formula; symmetry; functional; remark; mean atomic volume [Å3/atom]
ScPt2In; P4/mmm, No. 123; PET-OMAD-S (machine-learned potential); -; 17.3
MoIn2SbO8; Cmmm, No. 65; HSE06; not the ground state; 12.1